BaTlSn [P3m1] by phonons alone in r²SCAN, at 300 K → r2SCAN electron mean free path at 300 K 3.5 nm
AcB6 [Pm-3m] by phonons alone in r²SCAN, at 300 K → r2SCAN electron mean free path at 300 K 34.2 nm
Li3 Pb1 Pd4 [P4/mmm] by phonons alone in r²SCAN, at 300 K → r2SCAN electron mean free path at 300 K 17.2 nm
Zr5Pb3Te [P63/mcm] by phonons alone in r²SCAN, at 300 K → r2SCAN electron mean free path at 300 K 7.9 nm
Cs1 Pd2 Sb2 [C2/m] by phonons alone in r²SCAN, at 300 K → r2SCAN electron mean free path at 300 K 6.5 nm
Ga1 Nb1 Zn2 [P4$_2$/mmc] by phonons alone in r²SCAN, at 300 K → r2SCAN electron mean free path at 300 K 25.2 nm
ZrTcSb [I4/mmm] by phonons alone in r²SCAN, at 300 K → r2SCAN electron mean free path at 300 K 3.5 nm
B2 Be1 Ce3 Li3 [P$\bar{6}$2m] by phonons alone in r²SCAN, at 300 K → r2SCAN electron mean free path at 300 K 1.3 nm
K3H [P-3m1] by phonons alone in r²SCAN, at 300 K → r2SCAN electron mean free path at 300 K 30.8 nm
Ca2 Cd3 Mg1 [P6$_3$/mmc] by phonons alone in r²SCAN, at 300 K → r2SCAN electron mean free path at 300 K 11.3 nm
Cu2 P1 Ti1 [Cmcm] by phonons alone in r²SCAN, at 300 K → r2SCAN electron mean free path at 300 K 5.7 nm
Ge1 Sn1 Yb1 [Cmcm] by phonons alone in r²SCAN, at 300 K → r2SCAN electron mean free path at 300 K 5.5 nm
Ge1 Mg1 Rh2 [Fm$\bar{3}$m] by phonons alone in r²SCAN, at 300 K → r2SCAN electron mean free path at 300 K 25.6 nm
Al2 Ga1 Sc1 [P4/mmm] by phonons alone in r²SCAN, at 300 K → r2SCAN electron mean free path at 300 K 18.0 nm
NaCl-type SnSb by phonons alone in r²SCAN, at 300 K → r2SCAN electron mean free path at 300 K 9.9 nm
As1 Si1 Te2 Zr2 [P$\bar{4}$m2] by phonons alone in r²SCAN, at 300 K → r2SCAN electron mean free path at 300 K 14.6 nm
ScRh2Al [Fm-3m] by phonons alone in r²SCAN, at 300 K → r2SCAN electron mean free path at 300 K 59.0 nm
ScZrCN [P4/mmm] by phonons alone in r²SCAN, at 300 K → r2SCAN electron mean free path at 300 K 39.1 nm
B6 Mg2 Ti1 [P6/mmm] by phonons alone in r²SCAN, at 300 K → r2SCAN electron mean free path at 300 K 16.2 nm
D023-ZrGa$_3$ [I4/mmm] by phonons alone in r²SCAN, at 300 K → r2SCAN electron mean free path at 300 K 15.2 nm
Ge1 H1 Sc1 V1 [I4/mmm] by phonons alone in r²SCAN, at 300 K → r2SCAN electron mean free path at 300 K 8.2 nm
Cd1 P1 Rb6 [P3m1] by phonons alone in r²SCAN, at 300 K → r2SCAN electron mean free path at 300 K 41.3 nm
ThAu2Si2 [I4/mmm] by phonons alone in r²SCAN, at 300 K → r2SCAN electron mean free path at 300 K 7.1 nm
NaAlSi [P4/nmm] by phonons alone in r²SCAN, at 300 K → r2SCAN electron mean free path at 300 K 8.4 nm